Simulation summary

SnSi7 (P-4m2, no. 115), +0.5% equibiaxial strain in (001) / HSE12s / computed energy gap: 0.77 eV
ZnAs (Pbca), -2.4% uniaxial strain along [010] / DFT-r2SCAN (remark: without LO-TO splitting) / ω_max(Γ): 262 cm-1
ZrNbRuC (P-6m2) / DFT-r2SCAN / computed energy gap: 0.00 eV
ScGaWO6 (P-31c, no. 163) / DD-RSH-CAM / computed min. direct gap: 5.083 eV